Simulation summary

Within HSE06, a neutral C vacancy (VC) (site 2 of 2) in Si8C7Ge [F-43m] (64-atom cell) is found to have a computed HOMO-LUMO gap of 0.000 eV.

The (110) surface of Cd4S3Se [Pmn21] (10.9 Å film) was studied in WC, where its ionization energy equals 5.97 eV.

Within HSE06, a (100)-oriented film of HfTi2Al2 (about 7 Å thick (on the ordered crystal's own axes)) is found to have a mean density of states in a window of roughly ±0.2 eV centred on EF of 0.645 states/eV per atom.

The (10-10) facet of ScV2B6 [P6/mmm] (13.6 Å film) was studied in MVS, where its electron work function equals 5.65 eV.

Within PET-OMat-S (machine-learned potential), CsLuTe2 [P63/mmc] is found to have a second-order elastic constant C44 of 16.58 GPa, a νH of 0.255, a longitudinal wave speed cL in a polycrystal of 2.837 km s⁻¹, an isotropic aggregate VS of 1.627 km s⁻¹ and a Debye temperature from elastic constants of 158.9 K.

Mn2ZnAl [P4/mmm] was studied in r2SCAN, where its average volume per atom equals 13.6 Å^3/atom.

The (010) facet of Zr3C2O [C2/m] (14.7 Å film) was studied in r2SCAN, where its mean density of states in a window of roughly ±0.2 eV centred on EF equals 0.325 states/eV per atom.

Ti2Ir [I4/mmm] was studied in PET-OMat-S (machine-learned potential), where its softest optical mode frequency at q = 0 (negative if unstable) equals 169.2 cm^-1.

Within HSE06@PBE, the (0001) surface of alpha-Ga2O3 [R-3c] (4.5 Å film) is found to have a computed energy gap of 4.01 eV. In the lab, bulk Ga2O3 (α, corundum, R-3c) shows a band gap of 5.1 eV.

Within r2SCAN, MgCd3Te4 [P-43m] is found to have a K0 of 40 GPa.

A 2D sheet of CoCl3 [R-3] (1 layer) was studied in LDA, where its direction-averaged hole mass mh (harmonic mean) equals 2.985 m_0.

Within WC, a neutral Ti vacancy (VTi) (site 1 of 2) in Cu2Ti3O8 [C2/m] (26-atom cell, from the pure elements) (remark: not the ground state; doubtful: it includes the strain energy of another functional's geometry) is found to have a formation enthalpy of 11.64 eV.

A neutral Cu antisite on the La site (CuLa) (15-fold site) in La3Fe2Cu2Si4 [Immm] (33-atom cell) was studied in r2SCAN, where its mean outward displacement of first-shell atoms from the defect site equals -0.032 angstrom and its max. displacement of host atoms equals 0.075 angstrom.

The (110) surface of Ti3Ta2Ru4Co [P4mm] (4.3 Å film) was studied in r2SCAN, where its nearest-neighbor distance averaged over all atoms equals 2.497 angstrom, its slab thickness between the outermost nuclei equals 2.228 angstrom and its shortest interatomic distance equals 2.345 angstrom.

The (11-20) facet of HCoOCl [P63mc] (4.9 Å film) was studied in r2SCAN, where its ionization energy equals 6.66 eV.

Within r2SCAN, the (110) facet of Pt4Ni [I4/m] (4.3 Å film) is found to have a net magnetic moment μ of 0.66 μ_B/atom.

Within PBEsol, Hf4Ag3AuCu16 [P-43m] is found to have an average volume per atom of 13.5 Å^3/atom.

Within optB86b-vdW+U, LiNi2IO6 [R3] is found to have a largest local magnetic moment (spin contribution) of 1.778 Bohr magnetons.

Within PBEsol, a neutral Zr vacancy (VZr) in Y2ZrInO [P4/mmm] (30-atom cell, from the pure elements) is found to have a formation enthalpy of 0.67 eV.

The (001) facet of LaBiO4 [C2/c] (8.3 Å film) was studied in r2SCAN, where its ionization energy equals 5.94 eV.

Within PBEsol+SOC, the (100) facet of Fe7Ir [I4/mmm] (4.0 Å film) is found to have a mean density of states in a window of roughly ±0.2 eV centred on EF of 1.301 states/eV per atom, a largest local magnetic moment (spin contribution) of 2.815 Bohr magnetons and a magnitude of the largest atomic orbital magnetic moment of 0.075 Bohr magnetons.

Zn substituting for Ti (6-fold site) in Ti3C2Si [P63/mmc] (1 in 24) was studied in r2SCAN, where its a equals 3.075 angstrom, its lattice constant c equals 17.68 angstrom, its doped-site bond distance d_avg, averaged over the 6 nearest neighbours equals 2.258 angstrom and its volume change per atom equals 0.521 %.

Within rVV10, V4Nb2MoWTe16 [Amm2] is found to have a mean density of states in a window of roughly ±0.4 eV centred on EF of 0.544 states/eV per atom, a spin polarisation in the vicinity of the Fermi level of -5.94 %, a highest phonon frequency at q = 0 for the cell used in the calculation of 272.7 cm^-1, a largest local magnetic moment (spin contribution) of 1.036 Bohr magnetons and a mixing energy relative to V2NbMoTe8 and V2NbWTe8 in the Pmm2 structure of -0.805 meV/atom.

Within HSE06, the (100) surface of Fr2AgAuCl6 [I4/mmm] (7.2 Å film) is found to have a nearest-neighbor distance averaged over all atoms of 2.581 angstrom, a slab thickness between the outermost nuclei of 7.055 angstrom and a shortest interatomic distance of 2.291 angstrom.